triclinic C4H12N4O7Zn (space group P-1) by r²SCAN+rVV10 → hole mass 3° off [011] 4.5 m0, hole effective mass at 19° from the a* axis 6.3 m0
orthorhombic Na2 O6 Si2 Zn1 (space group Fdd2) by r²SCAN → hydrostatic bulk modulus 61.2 GPa
rhombohedral Ce1 N2 Nd1 (space group R-3m) by r²SCAN → interband contribution to ε2 at 0.5 eV 43, interband contribution to ε2 at 0.75 eV 10, interband contribution to ε2 at 1 eV 4.7, interband contribution to ε2 at 1.25 eV 4.7, interband contribution to ε2 at 1.5 eV 4.8, interband contribution to ε2 at 2 eV 8.5
K6O(PO4)Cl (space group F-43m) by r²SCAN shifted to the HSE06 gap → photon energy at which the direct absorption coefficient reaches 10 μm⁻¹ 4.23 eV, α_dir(589 nm) 0.00 per μm, limiting efficiency of a 0.5-micrometre-thick solar cell based on the direct absorption spectrum 1.9 %